Simulation summary

When zinc-blende aluminum phosphide [F-43m] is calculated with r2SCAN+rVV10, the formation energy from the elements is -0.73 eV/atom. Experiment gives AlP (F-43m) a formation enthalpy of -166.5 kJ/mol (single crystal, 298 K). When Mg2(PO4)Cl [Pna21] is calculated with HSE06, the calculated direct gap Eg^dir is 6.98 eV. When Mg2HgSe3 [Cmc21] is calculated with r2SCAN+rVV10, the calculated direct gap Eg^dir is 1.86 eV. When Pd3Al [Pm-3m] is calculated with r2SCAN, the density is 9.91 g cm⁻³, the energy relative to competing phases is 50 meV atom⁻¹, the atomization energy per atom is 4.57 eV/atom and the total DOS at the Fermi energy is 0.74 per eV per atom. When Ho3AlC3 [Pnma] is calculated with r2SCAN+D4 (remark: 4f moments left out), the net magnetic moment μ is 0.00 Bohr magnetons per atom. We ran the Wannier-Mott model (on r2SCAN's masses and permittivity) on orthorhombic inverse perovskite Ca3GeO [Pnma] (remark: by the Wannier-Mott model) and found that its calculated electron–hole binding energy counted in the optical gap E_opt is 0.00 eV. We ran r2SCAN+rVV10 on Zr2Ga3 (131) [Fdd2] and found that its surface formation energy is 2.05 J m-2. We ran r2SCAN on Bi4As2Se3 [P-3m1] and found that its density is 7.61 g cm⁻³, its energy relative to competing phases is 24 meV atom⁻¹, its atomization energy per atom is 2.72 eV/atom and its total DOS at the Fermi energy is 0.09 per eV per atom.